Simulation summary

Ba$_3$In$_2$Ge$_4$ [C2/m] by OFR2 (remark: doubtful: it includes the strain energy of another functional's geometry) => formation energy per atom -0.6 eV atom⁻¹
CuRh$_5$Al$_9$ [R3] by DFT (PBEsol) => formation energy per atom -0.7 eV atom⁻¹
Ba$_2$MgSn$_2$ [C2/m] by DFT (r2SCAN) => formation energy per atom -0.7 eV atom⁻¹
Cs5CuSb2 [R-3m] by DFT (r2SCAN) => formation energy per atom -0.5 eV atom⁻¹
LaScCo2GeSi [Imm2] by r2SCAN+rVV10 => formation energy per atom -0.6 eV atom⁻¹
BaMgAu$_2$Zn$_2$ [P-3m1] by DFT (r2SCAN) => formation energy per atom -0.6 eV atom⁻¹
Y$_3$Rh$_2$PdIn$_3$ [P-62m] by PET-MAD-S 1.6 (machine-learned potential) => formation energy per atom -0.9 eV atom⁻¹
Rb$_2$Tl$_3$AgO$_2$S [Pmm2] by MACE-MPA-0 (machine-learned potential) => formation energy per atom -0.6 eV atom⁻¹
PtAl$_3$ [Pnma] by mBEEF (remark: doubtful: it includes the strain energy of another functional's geometry) => formation energy per atom -0.8 eV atom⁻¹
MoTlOCl$_4$ [C2], free-standing 2D crystal, 1-layer slab by MS-PBEl (remark: doubtful: it includes the strain energy of another functional's geometry) => formation energy per atom -1.1 eV atom⁻¹
Ba$_6$Sn$_3$AlIn$_2$ [Cm] by vdW-DF (remark: doubtful: it includes the strain energy of another functional's geometry) => formation energy per atom -0.4 eV atom⁻¹
Co$_2$Ni$_2$IrAl$_5$ [C2/m] by DFT (PBEsol) => formation energy per atom -0.7 eV atom⁻¹
Na5AuBr4 [C2/m] by SCAN (remark: doubtful: it includes the strain energy of another functional's geometry) => formation energy per atom -1.5 eV atom⁻¹
Si$_2$CGe [Fmm2] by DFT (PBEsol) => formation energy per atom 0.4 eV atom⁻¹
Sr$_4$In$_2$Au$_6$SnGe$_7$ [I-42m] by DFT (PBEsol) => formation energy per atom -0.5 eV atom⁻¹
matlockite-type BaFI [P4/nmm] by BLYP (remark: doubtful: it includes the strain energy of another functional's geometry) => formation energy per atom -3.0 eV atom⁻¹
PdSnSe$_2$ [R-3m] by rVV10 (remark: doubtful: it includes the strain energy of another functional's geometry) => formation energy per atom -0.3 eV atom⁻¹
Ba$_2$Ag [Pnma] by hybrid DFT (HSE06) (remark: doubtful: it includes the strain energy of another functional's geometry) => formation energy per atom -0.2 eV atom⁻¹
AuAsTe [Pnma] by DFT (r2SCAN) (remark: doubtful: it includes the strain energy of another functional's geometry) => formation energy per atom 0.0 eV atom⁻¹
Ta$_2$WMoS$_8$ [P-6m2] by DFT (r2SCAN) (remark: doubtful: it includes the strain energy of another functional's geometry) => formation energy per atom -1.1 eV atom⁻¹
SrPt$_2$InSb [P2$_1$/m] by r2SCAN+SOC (remark: doubtful: it includes the strain energy of another functional's geometry) => formation energy per atom -0.8 eV atom⁻¹
RhPt$_3$ [I4/mmm] by WC (remark: doubtful: it includes the strain energy of another functional's geometry) => formation energy per atom 0.0 eV atom⁻¹
IrRhCo$_2$ [I-4m2] by PET-OMat-S (machine-learned potential) => formation energy per atom 0.0 eV atom⁻¹
CaCo4In6 [I-42m] by DFT (PBEsol) => formation energy per atom -0.1 eV atom⁻¹